Computed values

ωB97X-D3(BJ) gives gaseous InF3(NHMe2)⁺ (doublet, in loosely held pieces, cation of: (dimethylamine)trifluoroindium) a shortest In-F distance of 1.896 Å and a In-N distance of 4.633 Å.
ωB97X-D3(BJ) predicts that gaseous InF3(CO)⁺ (doublet, rearranged, cation of: carbonyltrifluoroindium) has a shortest In-F distance of 1.863 Å and a In-C distance of 3.442 Å.
ωB97X-D3(BJ) predicts that gaseous InF3(NCMe)⁻ (doublet, in loosely held pieces, anion of: (acetonitrile)trifluoroindium) has a shortest In-F distance of 2.025 Å and a In-N distance of 6.103 Å.